Crystal	Symmetry	System	Method	Remark	Result
4H-SiC	-	Si-site vanadium next to a C vacancy, 4H polytype, charge +2, spin 1/2, on the hexagonal site of C and the quasi-cubic site of Si, about Cs symmetry, nucleus: C with 4 Si at 1.86 to 1.97 Å, 2.85 Å from the atom with the most spin	PBEsol on HSE06 geometries	-	¹³C Fermi contact term a 15.8 MHz; ¹³C anisotropic hyperfine parameter b (A∥ = a + 2b) 3.43 MHz; integrated spin magnetization in the atom's Voronoi volume 0.031 electrons
C	Fd-3m	Be-vacancy complex (Be_C–V_C), charge -1, spin 1/2, about Cs symmetry, nucleus: C with 3 C at 1.50 to 1.51 Å, with the most spin	r2SCAN on HSE06 geometries	in a test radical the isotropic part was over 25% off the all-electron value	¹³C Fermi contact term a 255 MHz; ¹³C anisotropic hyperfine parameter b (A∥ = a + 2b) 59.2 MHz